Calculated properties

Within DFT-PBEsol, LaRu3Ni2 (No. 191) is found to have a density of states within about 0.2 eV of the Fermi level of 1.125 states/eV per atom, a shear modulus (Hill average) of 57.42 GPa, a Young's modulus (Hill average) of 157.0 GPa, an elastic constant C11 of 262.0 GPa, an elastic constant C12 of 190.0 GPa and an elastic constant C13 of 137.3 GPa.